Calculated properties

Compound  Space group  Case  Theory  Result
HfMoTiN3  Imm2  -  DFT-PBE  electronic DOS in a window of about ±0.2 eV centered on the Fermi energy 0.400 states/eV per atom
MnRhIn2  Fm-3m  under 3 GPa  TPSS  electronic DOS in a window of about ±0.2 eV centered on the Fermi energy 0.656 states/eV per atom; Fermi velocity averaged over the Fermi surface 4.201 10⁵ m/s; spin polarization around the Fermi energy -40.41 %; largest local magnetic moment (spin contribution) 3.615 μ_B
CaIn2  Fd-3m  -  DFT-PBEsol  electronic DOS in a window of about ±0.2 eV centered on the Fermi energy 0.505 states/eV per atom
Fe4Co3Ni  Cmmm  -0.75% [010] uniaxial strain  DFT-PBE  electronic DOS in a window of about ±0.2 eV centered on the Fermi energy 1.014 states/eV per atom; spin polarization around the Fermi energy -70.63 %; largest local magnetic moment (spin contribution) 2.756 μ_B; elastic strain energy 0.192 meV/atom; σ (uniaxial, tension positive) -0.614 GPa